First-principles data

Within DFT (LDA), wurtzite AlN alloyed with Mg and Zr at 16.7% and 16.7% of the cation sites, respectively ((0001) film, biaxial strain ε = +1%, one quasi-random cation arrangement in an Al₃₂Mg₈Zr₈N₄₈ cell) (remark: the same calculation in r2SCAN+rVV10 missed its lab check) is found to have an electromechanical coupling kt² of 27.1 %.